## MgCl2 (0001) [P-3m1] on a ZnO (10-10) [P6_3mc] substrate
r2SCAN+rVV10 results
work per unit area to separate the interface into two free surfaces: 0.320 J m-2
minimum atom–atom distance between film and substrate: 3.18 Å
interfacial dipole: -0.268 eV

## ZnF2 (110) [P4_2/mnm] on a ZrSiO4 (100) [I4_1/amd] substrate
r2SCAN+rVV10 results
work per unit area to separate the interface into two free surfaces: 0.828 J m-2
minimum atom–atom distance between film and substrate: 2.09 Å
interfacial dipole: 1.26 eV

## RuO2 (110) [P4_2/mnm] on a KO (110) [Cmce] substrate
r2SCAN+rVV10 results
remark: this method failed a lab check: work of separation
work per unit area to separate the interface into two free surfaces: 1.59 J m-2

## R-3m B6O(10-11) on Pna21 BiInO3(100)
r2SCAN+rVV10 results
work per unit area to separate the interface into two free surfaces: 3.01 J m-2
minimum atom–atom distance between film and substrate: 1.43 Å
interfacial dipole: 0.710 eV

## Li2S (111) [Fm-3m] on a SrCaSn (100) [Pnma] substrate
r2SCAN+rVV10 results
work per unit area to separate the interface into two free surfaces: 0.727 J m-2
minimum atom–atom distance between film and substrate: 2.87 Å
interfacial dipole: -0.387 eV

## NdMg2 (110) [Fd-3m] on a ZnS (110) [F-43m] substrate
r2SCAN+rVV10 results
remark: this method failed a lab check: work of separation
work per unit area to separate the interface into two free surfaces: 1.57 J m-2

## P63/mmc GaS(0001) on Imma Zn2SnO4(101) [spinel (111)]
r2SCAN+rVV10 results
work per unit area to separate the interface into two free surfaces: 0.598 J m-2
minimum atom–atom distance between film and substrate: 2.23 Å
interfacial dipole: -0.641 eV

## BaF2 (111) [Fm-3m] on a WS2 (0001) [P6_3/mmc] substrate
r2SCAN+rVV10 results
work per unit area to separate the interface into two free surfaces: 0.265 J m-2
minimum atom–atom distance between film and substrate: 2.90 Å
interfacial dipole: -0.0854 eV

## WSe2 (0001) [P6_3/mmc] on a BaWO4 (001) [I4_1/a] substrate
r2SCAN+rVV10 results
work per unit area to separate the interface into two free surfaces: 0.301 J m-2
minimum atom–atom distance between film and substrate: 3.10 Å
interfacial dipole: 0.0163 eV

## TaC (100) [Fm-3m] on a TmIn3 (100) [Pm-3m] substrate
r2SCAN+rVV10 results
work per unit area to separate the interface into two free surfaces: 2.34 J m-2
minimum atom–atom distance between film and substrate: 2.43 Å
contact potential across the interface: 0.0615 eV

## Ag (111)/Ta2O5 (100)
r2SCAN+rVV10 results
remark: this method failed a lab check: a work of adhesion's change between two substrates
reversible work per unit area to separate the interface into two free surfaces: 0.630 J m-2
work of adhesion (capped at twice the metal surface energy): 0.629 J m-2
wetting angle: 119 °

## Ag(001) on Ta-ended TaN(10−11) (tungsten carbide structure)
r2SCAN+rVV10 results
reversible work per unit area to separate the interface into two free surfaces: 2.86 J m-2
work of adhesion (capped at twice the metal surface energy): 2.59 J m-2
wetting angle: 0 °
metal–substrate distance: 2.34 Å